Computed values

At the PBEsol level, AlIn<sub>6</sub>N<sub>7</sub> (I-4m2, no. 119) shows a volume of 14.7 Å³/atom.

According to PBEsol, AcLi<sub>2</sub>BSe<sub>3</sub>S (Cm, no. 8) has a volume of 20.4 Å³/atom.

According to LDA, Cd<sub>2</sub>Hg<sub>2</sub>Se<sub>2</sub>TeS (P1, no. 1) has a volume of 27.5 Å³/atom.

According to r²SCAN, NbTaMg<sub>4</sub>N<sub>6</sub> (C2, no. 5) has a volume of 12.3 Å³/atom.

According to HSE06, In<sub>2</sub>MgSr (Fm-3m, no. 225) has a volume of 27.8 Å³/atom.

At the SevenNet-0+D3(BJ) (machine-learned potential) level, Ga<sub>4</sub>InP<sub>3</sub>As<sub>2</sub> (R3m, no. 160) (+1% strain applied along the [11-20] axis) shows a volume of 22.2 Å³/atom.

At the LDA level, V<sub>3</sub>N (P6<sub>3</sub>22, no. 182) shows a volume of 11.0 Å³/atom.

At the PET-MAD-S 1.6 (machine-learned potential) level, Zr7NbPd2 (Amm2) shows a volume of 20.6 Å³/atom.

According to r²SCAN, CdSr<sub>4</sub>O<sub>5</sub> (I4/mmm, no. 139) has a volume of 16.4 Å³/atom.

At the r²SCAN level, W<sub>3</sub>TiCN<sub>3</sub> (P-6m2, no. 187) shows a volume of 10.0 Å³/atom.

At the r²SCAN+SOC level, MoHfTiSi<sub>6</sub> (P2, no. 3) shows a volume of 14.4 Å³/atom.

According to HISS, Pt<sub>3</sub>CoMg<sub>4</sub>Sb<sub>4</sub> (P-43m, no. 215) has a volume of 19.8 Å³/atom.

According to PBEsol, MoCoPt2 (Cmcm) has a volume of 13.8 Å³/atom.

According to LDA, Bi2OS2 (P4/nmm) has a volume of 21.1 Å³/atom.

According to r²SCAN+SOC, Ag8Al (I4/mmm) (-3% biaxial strain in the (110) plane) has a volume of 16.7 Å³/atom.

At the BEEF-vdW level, Zn<sub>2</sub>CuMgSe<sub>4</sub> (I-42m, no. 121) shows a volume of 24.3 Å³/atom.

According to r²SCAN+SOC, Ru<sub>3</sub>Nb<sub>2</sub>La (P4/mmm, no. 123) (biaxial ε<sub>∥</sub> = +0.8%, (100) plane) has a volume of 18.2 Å³/atom.

At the r²SCAN level, PtCr<sub>5</sub> (Cmmm, no. 65) (remark: doubtful) shows a volume of 13.9 Å³/atom.

According to MACE-MPA-0 (machine-learned potential), Al<sub>3</sub>Ga<sub>5</sub>N<sub>6</sub>As<sub>2</sub> (P3m1, no. 156) has a volume of 13.7 Å³/atom.

At the PBEsol level, Pd3Zn (Pm-3m) (-0.75% biaxial strain in the (001) plane) shows a volume of 14.2 Å³/atom.

According to HSE06, Ti3Mo5 (Cmmm) has a volume of 15.5 Å³/atom.

According to PET-MAD-S 1.6 (machine-learned potential), SnGe<sub>3</sub>C<sub>2</sub> (P3m1, no. 156) (under 7.5 GPa) has a volume of 15.8 Å³/atom.

At the TM level, Si3Ge2Sn (I-4m2) (at 3 GPa) shows a volume of 21.8 Å³/atom.

At the r²SCAN level, Ga<sub>2</sub>In<sub>3</sub>P<sub>4</sub>Sb (R3m, no. 160) shows a volume of 25.2 Å³/atom.